B diffusion along the coincidence interface of Mo(110) with Si-terminated 3C-SiC(111), 6:5 coincidence cell, rotation angle 19.5°, SiC strained by 2.3% and 0.2%
functional: DFT-r2SCAN
remark: this method missed its lab check; an idealized interface; some host atoms leave their sites in the lowest form
energy of the interstitial B above the most stable state of B there: 0.00 eV